Simulation summary

Cs2LiRuCl6 (space group P-3m1) was studied in r2SCAN+rVV10, where its electron mass (in the ab plane) equals 8.0 m_e.
NiRhSn₂ (space group P-3m1) was studied in r²SCAN, where its resistivity times mean free path along worst axis equals 18.4 ×10⁻¹⁶ Ω m².